Simulation summary

We ran DFT (PBE) on Lu2GeSiO7 in #8 and found that its average volume per atom is 13.2 Å3/atom.

When a two-dimensional crystal of HfSeTe is calculated with DFT (PBEsol) (remark: doubtful), the E_vac − E_F is 4.81 eV.